Simulation summary

When a silver dopant on a zinc site (Ag_Zn) in wurtzite-derived ZnSiN2 (site fraction 1/8) is calculated with SevenNet-0 (machine-learned potential), the substitution energy E_sub is 2.90 eV.

We ran r²SCAN-L on a germanium dopant on a gallium site (Ge_Ga) in trigonal BiGaTeO6 [P312] (site fraction 1/6) (remark: doubtful: it includes the strain energy of another functional's geometry) and found that its substitution energy E_sub is 2.18 eV.